Formula, System, Theory, Remark, Initial-state Ga 1s binding-energy shift (relative to its element's mean in the defect-free film) [eV], Initial-state Ga 1s binding-energy shift (relative to the same atom without the defect) [eV]
amorphous In-Ga-Zn oxide (In:Ga:Zn = 1:4:1), "Ga atom (neighbours O at 1.83, 1.90, 1.94, 1.99 and 2.05 Å; nearest metal Ga at 2.89 Å; 2.41 Å from the defect) at interstitial H (charge +1; as a hydroxyl; nearest metals Ga at 2.4 Å, Ga at 2.4 Å, Ga at 2.8 Å, Zn at 3.0 Å and Ga at 3.1 Å)", DFT (r2SCAN), "not checked against measurements; a learned potential made the glass; without the cell's charged background, about 0.2 eV higher per unit of positive charge; with the core hole its sign may differ", 0.19, 0.44
amorphous ternary oxide containing indium and gallium in a mole ratio of 3 to 1, "Ga atom (bonded to 4 O; 3.59 Å from the defect) at an O vacancy (charge 0; the missing O was bonded to 2 In and 1 Ga; nearest metals In at 1.9 Å, In at 2.1 Å, Ga at 2.1 Å, In at 3.4 Å and In at 3.5 Å)", DFT (r2SCAN), not checked against measurements; a learned potential made the glass; it may ionize in a larger cell; with the core hole its sign may differ, -0.07, -0.01
amorphous indium gallium zinc oxide with an atomic ratio of In:Ga:Zn = 3:2:1, "Ga atom (bonded to 5 O; 2.96 Å from the defect) at interstitial H (charge -1; as a hydroxyl; nearest metals In at 2.6 Å, In at 2.6 Å, Ga at 2.7 Å, In at 2.7 Å and Ga at 3.0 Å)", DFT (r2SCAN), "not checked against measurements; a learned potential made the glass; it may ionize in a larger cell; metals trap two of the electrons, and in HSE06 such forms are almost never as stable as charge +1; without the cell's charged background, about 0.2 eV higher per unit of positive charge; with the core hole its sign may differ", 0.21, 0.02
amorphous ternary oxide containing indium and gallium in a mole ratio of 1 to 1, "Ga atom (bonded to 4 O; 3.04 Å from the defect) at an O vacancy holding two H (charge 0; as two H on metals; the missing O was bonded to 3 In and 1 Ga; nearest metals In at 1.9 Å, In at 2.1 Å, Ga at 2.4 Å, In at 2.5 Å and In at 3.9 Å)", DFT (r2SCAN), not checked against measurements; a learned potential made the glass; with the core hole its sign may differ, -0.12, -0.08
amorphous In-Ga oxide (In:Ga = 2:1), "Ga atom (bonded to 4 O; 2.44 Å from the defect) at an O vacancy (charge +2; the missing O was bonded to 2 In and 1 Ga; nearest metals In at 2.0 Å, In at 2.1 Å, Ga at 2.4 Å, In at 2.9 Å and Ga at 3.4 Å)", DFT (r2SCAN), "not checked against measurements; a learned potential made the glass; includes a lasting rearrangement of the glass; without the cell's charged background, about 0.2 eV higher per unit of positive charge; with the core hole its sign may differ", 0.13, 0.33
InGaZnO4 quenched into the amorphous state at 3 K ps⁻¹, "Ga atom (bonded to 4 O; 2.93 Å from the defect) at interstitial H (charge -1; as H on metal; nearest metals In at 1.8 Å, Zn at 2.5 Å, Ga at 2.9 Å, In at 3.1 Å and Ga at 3.1 Å)", DFT (r2SCAN), "not checked against measurements; a learned potential made the glass; usually not the lowest form at this charge; includes a lasting rearrangement of the glass; without the cell's charged background, about 0.2 eV higher per unit of positive charge; with the core hole its sign may differ", -0.28, -0.13
amorphous Ga-Zn oxide (Ga:Zn = 1:1), "Ga atom (bonded to 4 O; 3.85 Å from the defect) at interstitial H (charge +1; as a hydroxyl; nearest metals Zn at 2.5 Å, Ga at 2.5 Å, Ga at 2.5 Å, Ga at 2.6 Å and Zn at 2.8 Å)", DFT (r2SCAN), "not checked against measurements; a learned potential made the glass; includes a lasting rearrangement of the glass; without the cell's charged background, about 0.2 eV higher per unit of positive charge; with the core hole its sign may differ", -0.02, -0.01
amorphous Ga-Zn oxide (Ga:Zn = 5:1), "Ga atom (bonded to 5 O; to 4 O without the defect; 3.48 Å from the defect) at an O vacancy (charge +2; the missing O was bonded to 3 Ga; nearest metals Ga at 1.8 Å, Ga at 1.9 Å, Ga at 2.6 Å, Ga at 3.2 Å and Ga at 3.3 Å)", DFT (r2SCAN), "not checked against measurements; a learned potential made the glass; includes a lasting rearrangement of the glass; without the cell's charged background, about 0.2 eV higher per unit of positive charge; with the core hole its sign may differ", 0.05, 0.03
amorphous ternary oxide containing indium and gallium in a mole ratio of 1 to 2, "Ga atom (bonded to 4 O; 2.79 Å from the defect) at an O vacancy holding two H (charge +2; as one H on metal and a hydroxyl; the missing O was bonded to 3 Ga; nearest metals Ga at 1.8 Å, Ga at 2.3 Å, Ga at 2.7 Å, Ga at 3.0 Å and Ga at 3.0 Å)", DFT (r2SCAN), "not checked against measurements; a learned potential made the glass; without the cell's charged background, about 0.2 eV higher per unit of positive charge; with the core hole its sign may differ", -0.12, 0.07
amorphous indium gallium zinc oxide with an atomic ratio of In:Ga:Zn = 1:2:1, "Ga atom (bonded to 4 O; 3.06 Å from the defect) at an O vacancy (charge 0; the missing O was bonded to 2 Ga and 1 Zn; nearest metals Ga at 1.6 Å, Ga at 1.9 Å, Zn at 2.6 Å, Ga at 3.0 Å and Ga at 3.1 Å)", DFT (r2SCAN), not checked against measurements; a learned potential made the glass; with the core hole its sign may differ, 0.02, 0.21
amorphous indium gallium zinc oxide with an atomic ratio of In:Ga:Zn = 1:3:6, "Ga atom (bonded to 4 O; 3.90 Å from the defect) at an O vacancy holding one H (charge -1; as H on metal; the missing O was bonded to 1 In, 1 Ga and 2 Zn; nearest metals Zn at 1.6 Å, Zn at 1.8 Å, Ga at 2.2 Å, In at 2.3 Å and Zn at 2.6 Å)", DFT (r2SCAN), "not checked against measurements; a learned potential made the glass; it may ionize in a larger cell; metals trap two of the electrons, and in HSE06 such forms are almost never as stable as charge +1; without the cell's charged background, about 0.2 eV higher per unit of positive charge; with the core hole its sign may differ", -0.23, -0.28
amorphous Ga2O3, "Ga atom (bonded to 5 O; 4.00 Å from the defect) at interstitial H (charge +1; as a hydroxyl; nearest metals Ga at 2.4 Å, Ga at 2.5 Å, Ga at 2.7 Å, Ga at 3.0 Å and Ga at 3.5 Å)", DFT (r2SCAN), "not checked against measurements; a learned potential made the glass; includes a lasting rearrangement of the glass; without the cell's charged background, about 0.2 eV higher per unit of positive charge; with the core hole its sign may differ", -0.30, 0.06
amorphous indium gallium zinc oxide with an atomic ratio of In:Ga:Zn = 2:1:1, "Ga atom (with a share of the trapped electrons; neighbours O at 1.86, 1.88 and 2.03 Å; nearest metal Ga at 2.48 Å; 1.64 Å from the defect) at an O vacancy holding one H (charge -1; as H on metal; the missing O was bonded to 1 In, 2 Ga and 1 Zn; nearest metals Ga at 1.6 Å, Ga at 1.6 Å, Zn at 2.1 Å, In at 2.1 Å and In at 3.7 Å)", DFT (r2SCAN), "not checked against measurements; a learned potential made the glass; it may ionize in a larger cell; metals trap two of the electrons, and in HSE06 such forms are almost never as stable as charge +1; without the cell's charged background, about 0.2 eV higher per unit of positive charge; with the core hole its sign may differ", 0.20, -0.23
amorphous Ga-Zn oxide (Ga:Zn = 1:2), "Ga atom (bonded to 4 O; 3.61 Å from the defect) at interstitial H (charge -1; as H on metal; nearest metals Zn at 1.7 Å, Zn at 1.8 Å, Zn at 1.9 Å, Zn at 2.6 Å and Zn at 3.3 Å)", DFT (r2SCAN), "not checked against measurements; a learned potential made the glass; usually not the lowest form at this charge; without the cell's charged background, about 0.2 eV higher per unit of positive charge; with the core hole its sign may differ", -0.12, 0.07
amorphous ternary oxide containing gallium and zinc in a mole ratio of 2 to 1, "Ga atom (neighbours O at 1.87, 1.90, 1.92, 1.95 and 2.09 Å; nearest metal Ga at 2.94 Å; 2.3 Å from the defect) at interstitial H (charge +1; as a hydroxyl; nearest metals Ga at 2.3 Å, Zn at 2.5 Å, Zn at 2.5 Å, Ga at 2.9 Å and Ga at 3.1 Å)", DFT (r2SCAN), "not checked against measurements; a learned potential made the glass; without the cell's charged background, about 0.2 eV higher per unit of positive charge; with the core hole its sign may differ", 0.16, 0.65
amorphous indium gallium zinc oxide with an atomic ratio of In:Ga:Zn = 2:3:1, "Ga atom (neighbours O at 1.82, 1.82, 1.82 and 1.91 Å; nearest metal Zn at 3.04 Å; 2.25 Å from the defect) at an O vacancy (charge +2; the missing O was bonded to 2 In, 1 Ga and 1 Zn; nearest metals In at 2.1 Å, Ga at 2.2 Å, In at 2.3 Å, Zn at 2.6 Å and In at 3.2 Å)", DFT (r2SCAN), "not checked against measurements; a learned potential made the glass; without the cell's charged background, about 0.2 eV higher per unit of positive charge; with the core hole its sign may differ", 0.12, 0.41
amorphous In-Ga oxide (In:Ga = 1:5), "Ga atom (neighbours O at 1.84, 1.84 and 1.86 Å; H at 1.67 and 1.93 Å; nearest metal In at 2.91 Å; 1.61 Å from the defect) at an O vacancy holding two H (charge 0; as two H on metals; the missing O was bonded to 1 In and 2 Ga; nearest metals Ga at 1.6 Å, Ga at 2.1 Å, In at 2.4 Å, Ga at 3.2 Å and Ga at 3.6 Å)", DFT (r2SCAN), not checked against measurements; a learned potential made the glass; with the core hole its sign may differ, -0.17, 0.33